pristine RuAl (110) facet, surface Ru atom (bonded to 6 Al and 4 Ru, and to Sn of the adsorbate; level with the adsorbate-free surface's top heavy atom) beside intact adsorbed SnCl4, at a coverage of 1.00/nm² by PBEsol ΔSCF on r²SCAN+rVV10 geometries (remark: its lab check passed, but had no case like this; partly dissociated, with a bond stretched by over 18%; its calibration, in a metal, may not carry over; at best metastable, as a reacted form is lower) → core-level Ru 3d5/2 binding energy (from the Fermi level, calibrated to one measured line) 278.74 eV
bare Ru(0001), surface Ru atom (bonded to 9 Ru, and to W of the adsorbate; 0.1 Å above the adsorbate-free surface's top heavy atom) beside the adsorbed product of the step WCl5 → WCl4* + Cl*, coverage 0.99 per nm² by r²SCAN ΔSCF on r²SCAN+rVV10 geometries (remark: its lab check passed, but had no case like this; the product may have lower forms) → core-level Ru 3d5/2 binding energy (from the Fermi level, calibrated to one measured line) 279.84 eV, core-level Ru 3d5/2 binding-energy shift (relative to the substrate's own line) -0.16 eV, initial-state part of the Ru 3d5/2 shift (relative to the substrate's own line) -0.20 eV, final-state (screening) part of the Ru 3d5/2 shift (relative to the substrate's own line) 0.04 eV